compound & space group & system & experiment & functional & remark & result \\
\hline
cubic In2S & Pn-3m, #224 & - & - & WC & doubtful & DOS near EF (about ±0.2 eV) 0.896 states/eV per atom \\
zinc-blende GaP & F-43m & - & formation enthalpy -24.4 kcal/mol, or -0.529 eV/atom (sphalerite, 298 K, dissociation pressure) & PET-OMat-S (machine-learned potential) & - & E_form -0.4 eV/atom \\
trigonal ZnSiCS & P3m1, #156 & - & - & r²SCAN & - & average electron effective mass 0.36 m₀ \\
Ag4CuNiSn2 & Pm & - & - & LDA & - & DOS near EF (about ±0.2 eV) 0.394 states/eV per atom \\
tetragonal Ga2AsBi & P-4m2, #115 & -1.5% equibiaxial strain in (110) & - & GGA-PBE & - & strain energy 2.916 meV/atom; average in-plane stress (tensile positive) -1.070 GPa \\
monoclinic Hf5Zr2C7 & C2/m, #12 & - & - & PET-OMAD-S (machine-learned potential) & without LO-TO splitting & maximum zone-center phonon frequency (no LO-TO splitting) 657 cm-1 \\
CsCl-type RuSi & Pm-3m & - & - & WC & doubtful & DOS near EF (about ±0.2 eV) 0.130 states/eV per atom \\
rhombohedral InGaSeTe & R3m, #160 & -1.5% equibiaxial strain in (0001) & - & PBE+D3(BJ) & - & strain energy 3.575 meV/atom; average in-plane stress (tensile positive) -1.276 GPa \\
MoSiC2 & P63mc & - & - & r²SCAN & - & DOS near EF (about ±0.2 eV) 0.400 states/eV per atom \\
orthorhombic FePtB2 & Amm2, #38 & - & - & r²SCAN & - & net magnetization 0.5 μB/atom \\
SiO2 & P212121 & +0.75% biaxial strain in the (100) plane & - & GGA-PBE & - & maximum first-shell O–neighbour separation r_max 1.626 Å; εzz (z normal to the (100) plane) 0.154 % \\
cubic VC & Fm-3m, #225 & in the NbC lattice & - & GGA-PBE & without LO-TO splitting & maximum zone-center phonon frequency (no LO-TO splitting) 279 cm-1 \\